Calculated properties

r2SCAN+rVV10 predicts that Pd2Ba2TeSeO12 (C2) has a formation energy of -1.45 eV/atom.